Li₃Cu₁₃ (Im3̄m, cubic), (111) slab / r²SCAN / E_vac − EF 4.19 eV
Co₃Si (P6₃/mmc, hexagonal), (0001) slab, no spin / GGA-PBEsol / E_vac − EF 5.04 eV
La₃Ge (P4₂/n, tetragonal), (130) slab / GGA-PBEsol / E_vac − EF 2.92 eV
Ni4Au2Si7 (C2/m), (11-1) surface, no spin / r²SCAN / E_vac − EF 4.97 eV
Fe₄Pt (I4/m, tetragonal), (001) slab / r²SCAN / E_vac − EF 4.15 eV
Ti₂MnCu (Fm3̄m, cubic), (331) slab, no spin / r²SCAN / E_vac − EF 3.98 eV
La₅Sb₄S (I4/m, tetragonal), (310) slab / r²SCAN / E_vac − EF 3.32 eV
TaGe (P213), (210) surface / r²SCAN / E_vac − EF 4.57 eV
TiSnSb (Fddd, orthorhombic), (010) slab / GGA-PBEsol / E_vac − EF 4.05 eV
MoRu₂ (Cmcm, orthorhombic), (001) slab / r²SCAN / E_vac − EF 4.62 eV
La₂Cu₆P₅ (I4/mmm, tetragonal), (107) slab / r²SCAN / E_vac − EF 4.30 eV
V₆NiGa (Pm3̄, cubic), (321) slab / r²SCAN / E_vac − EF 4.04 eV
NaAu₃O₄ (Pm3̄n, cubic), (211) slab / r²SCAN / E_vac − EF 5.69 eV
Mn₅Ga (Cmmm, orthorhombic), (041) slab / r²SCAN / E_vac − EF 3.82 eV
CaNi₄As₃ (Pnma, orthorhombic), (101) slab, no spin / r²SCAN / E_vac − EF 3.85 eV
Fe₃Co₄Si (I4/mmm, tetragonal), (114) slab / r²SCAN / E_vac − EF 4.85 eV
ZrTiZnN (Cmcm), (010) surface / r²SCAN / E_vac − EF 4.79 eV
TmNiSn (Pnma), (201) surface, no spin / r²SCAN / E_vac − EF 3.71 eV
A15 Ti₃Ir, (210) slab / r²SCAN / E_vac − EF 4.01 eV
Fe₂Co₁₃ (P1̄, triclinic), (120) slab / r²SCAN / E_vac − EF 5.08 eV
CsCl-type YAl, (211) slab / r²SCAN / E_vac − EF 3.12 eV
Fe3Co4Ge2 (P-3m1), (01-13) surface / r²SCAN / E_vac − EF 4.74 eV
CoMnN₂ (R3̄m, rhombohedral), (101̄4) slab / r²SCAN / E_vac − EF 4.03 eV
epsilon1-Cu3Ge (Pmmn), (021) surface / r²SCAN / E_vac − EF 4.60 eV; vs experimental value: Cu3Ge (ε1 (orthorhombic), Pmmn): work function = 4.47 eV (film, epitaxial on c-plane sapphire, twinned, average over surface, KPFM)